DFT results

Fe4Co2GaSb2 in Cmcm by DFT (r2SCAN) → energy of formation 0.06 eV per atom
tetragonal La₂Pt₂O₅ in P4₂/m, no. 84 by DFT (r2SCAN) → density 9.73 g/cm³, energy above competing phases -31 meV/atom, cohesive energy 6.09 eV/atom